DFT results

1. AsIPb2 (R3m, No. 160), neutral vacant iodine site (Va_I), 28-atom cell: PBEsol density of states N(E) averaged over approximately E_F ± 0.4 eV 0.198 states/eV per atom
2. Cu3O4Sr (Cmmm, No. 65), indium-for-copper substitution (In_Cu) (site 1 of 2), 1 in 12: r2SCAN density of states N(E) averaged over approximately E_F ± 0.4 eV 0.119 states/eV per atom, near-E_F spin polarization -35.55 %, largest on-site spin moment 0.559 μB